{"formula": "tetragonal AgZn2AlSe4", "sg": "I-42m", "xc": "an optimally tuned hybrid (PBE-based)", "tuned amount of Fock exchange in the short range [%]": 35.1, "mean-square spread of the Wannier orbital chosen for optimal tuning [Å²]": 2.53}
{"formula": "alpha-bismuth niobate", "xc": "an optimally tuned hybrid (PBE-based)", "tuned amount of Fock exchange in the short range [%]": 21.6, "mean-square spread of the Wannier orbital chosen for optimal tuning [Å²]": 1.17}
{"formula": "orthorhombic CsZnInSe3", "sg": "Cmcm", "xc": "an optimally tuned hybrid (PBE-based)", "tuned amount of Fock exchange in the short range [%]": 28.9, "mean-square spread of the Wannier orbital chosen for optimal tuning [Å²]": 2.97}
{"formula": "monoclinic Sr3B6O11F2", "sg": "P21", "xc": "an optimally tuned hybrid (PBE-based)", "tuned amount of Fock exchange in the short range [%]": 35.7, "mean-square spread of the Wannier orbital chosen for optimal tuning [Å²]": 0.97}
{"formula": "rhombohedral CdAlSbSe", "sg": "R3m", "xc": "an optimally tuned hybrid (PBE-based)", "tuned amount of Fock exchange in the short range [%]": 29.9, "mean-square spread of the Wannier orbital chosen for optimal tuning [Å²]": 3.84}
{"formula": "orthorhombic zinc germanium nitride", "xc": "an optimally tuned hybrid (PBE-based)", "tuned amount of Fock exchange in the short range [%]": 22.3, "mean-square spread of the Wannier orbital chosen for optimal tuning [Å²]": 1.45}
{"formula": "CdZn4Te4Se", "sg": "Imm2", "xc": "an optimally tuned hybrid (PBE-based)", "tuned amount of Fock exchange in the short range [%]": 34.3, "mean-square spread of the Wannier orbital chosen for optimal tuning [Å²]": 3.44}
{"formula": "spinel cadmium aluminate", "sg": "Fd-3m", "xc": "an optimally tuned hybrid (PBE-based)", "tuned amount of Fock exchange in the short range [%]": 31.0, "mean-square spread of the Wannier orbital chosen for optimal tuning [Å²]": 0.94}
{"formula": "cubic gallium(III) nitride", "xc": "an optimally tuned hybrid (PBE-based)", "tuned amount of Fock exchange in the short range [%]": 21.5, "mean-square spread of the Wannier orbital chosen for optimal tuning [Å²]": 2.08}
{"formula": "orthorhombic Li3CuO2", "sg": "Ibam", "xc": "an optimally tuned hybrid (PBE-based)", "tuned amount of Fock exchange in the short range [%]": 28.1, "mean-square spread of the Wannier orbital chosen for optimal tuning [Å²]": 0.67}
{"formula": "stibnite antimony sulfide", "xc": "an optimally tuned hybrid (PBE-based)", "tuned amount of Fock exchange in the short range [%]": 20.7, "mean-square spread of the Wannier orbital chosen for optimal tuning [Å²]": 2.83}
{"formula": "triclinic TlSbSeS", "sg": "P-1", "xc": "an optimally tuned hybrid (PBE-based)", "tuned amount of Fock exchange in the short range [%]": 23.5, "mean-square spread of the Wannier orbital chosen for optimal tuning [Å²]": 3.37}
{"formula": "C-type lanthana", "xc": "an optimally tuned hybrid (PBE-based)", "tuned amount of Fock exchange in the short range [%]": 23.5, "mean-square spread of the Wannier orbital chosen for optimal tuning [Å²]": 1.49}
{"formula": "Cu2Ga2SeS3", "sg": "C2", "xc": "an optimally tuned hybrid (PBE-based)", "tuned amount of Fock exchange in the short range [%]": 25.4, "mean-square spread of the Wannier orbital chosen for optimal tuning [Å²]": 3.74}
{"formula": "antimonselite (antimony triselenide)", "xc": "an optimally tuned hybrid (PBE-based)", "tuned amount of Fock exchange in the short range [%]": 23.3, "mean-square spread of the Wannier orbital chosen for optimal tuning [Å²]": 3.35}
{"formula": "cubic ordered In0.75Al0.25P", "sg": "P-43m", "xc": "an optimally tuned hybrid (PBE-based)", "tuned amount of Fock exchange in the short range [%]": 23.2, "mean-square spread of the Wannier orbital chosen for optimal tuning [Å²]": 3.49}